Compound; Case; Method; Remark; ⁹¹Zr dipolar hyperfine term T (A∥ = a_iso + 2T) [MHz]
baddeleyite (zirconia); carbon at the oxygen position (CO), charge +1, spin 1/2, on the O site with 3 Zr at a mean 2.09 Å, about C1 symmetry, nucleus: Zr with 7 O at 2.04 to 2.31 Å, 3.22 Å from the atom with the most spin; HSE06; "this charge is never the stable one; the isotropic part lacks core polarization"; -1.66